Calculated properties

Formula & Space group & Case & Functional & Remark & Result \\
\hline
hexagonal cobalt metal & P6$_{3}$/mmc & P bound to a monovacancy, ferromagnetic, P next to 12 Co, including the vacancy's formation, P taken from PH3 with release of H2 & RPBE & not checked against measurements & E$_{sol}$ (no ZPE) -0.37 eV; E$_{sol}$ (with ZPE) -0.56 eV \\
gallium mononitride & - & palladium substituting for gallium, charge +1, spin 1, about C3v symmetry, nucleus: Pd with 4 N at 1.97 to 2.06 Å, part of the defect and with the most spin & DD-PBE0 on HSE06 geometries & - & Voronoi atomic spin population ρ 0.797 electrons \\
In-Ga-Zn oxide (amorphous, 3:1:2 metal atomic ratio) & - & Ga atom (bonded to 4 O; 3.03 Å from the defect) at an O vacancy holding two H (charge 0; as two H on metals; the missing O was bonded to 4 In; nearest metals In at 2.1 Å, In at 2.2 Å, In at 2.5 Å, In at 2.5 Å and Ga at 3.6 Å) & HSE06 on r2SCAN geometries & such values missed their lab check; a learned potential made the glass & nuclear quadrupole coupling constant C_Q of ⁷¹Ga 10.3 MHz \\
a-InZnO (In:Zn = 1:2) & - & O atom (bonded to 1 In and 3 Zn; 2.93 Å from the defect) at interstitial H (charge -1; as H on metal; nearest metals Zn at 1.8 Å, In at 1.9 Å, In at 2.3 Å, Zn at 2.8 Å and Zn at 3.2 Å) & HSE06 on r2SCAN geometries & such values missed their lab check; a learned potential made the glass; usually not the lowest form at this charge; includes a lasting rearrangement of the glass; the sign means little, as η is near 1 & ¹⁷O quadrupolar coupling constant C_Q -1.23 MHz \\
an N vacancy with added O near the interface of Si3N4 on the polar faces of GaN & - & 1.5 Å into the amorphous Si3N4 from interface 1, the Ga face, (0001), of GaN against Si3N4 & HSE06 & one site in one model; this method missed its lab check & isotropic 69Ga hyperfine splitting constant of the atom bearing the most spin density, in the 0 charge state 3090.7 MHz \\
α-cristobalite SiO2(101) with 4.9 single silanols per nm² & - & reaction In-O-H* + AlMe3 → In-O-AlMe2* + CH4 (next cycle's ligand exchange; following O-H* + InMe3 → O-InMe2* + CH4 and then O-InMe2* + H2O → O-InMe(OH)* + CH4 and then O-InMe(OH)* + H2O → O-In(OH)2* + CH4; the grafted In is bonded to one O and one OH of the surface), 1.63 nm² cell & rev-vdW-DF2//r2SCAN+rVV10 & r2SCAN+rVV10 missed its lab check on barriers; the barrier counts from a state in which a bond has already changed; the starting surface has a lower form & transition state energy E$_{TS}$ referenced to the non-interacting reactants -1.08 eV; reverse activation barrier from an intermediate 1.40 eV \\
diffusion of the Si self-interstitial along the coincidence interface of Si-terminated CoSi2(111) with Ti(0001) & - & matched at 7:12 surface cells, rotated by 10.9°, Ti strained by -2.2% and -2.2% & RPBE & the same calculation in r2SCAN missed its lab check; an idealized interface; may depend on the cell's width; metastable, as the host can rebuild around the defect; the defect probably lies lower away from the interface; not relaxed in its magnetic state; the defect's lowest form includes an antisite, and might come apart; the interface was relaxed in a higher electronic state & defect segregation energy, E$_{seg}$, from the CoSi$_{2}$ bulk to the boundary (negative for attraction) -1.14 eV \\
gaseous Ca(allyl)2 & - & name: bis(allyl)calcium & binary-encounter-Bethe (BEB) theory on Hartree-Fock orbitals with an ωB97M-V threshold & this method missed its lab check & total electron ionization (EI) cross-section maximum 18.9 Å² \\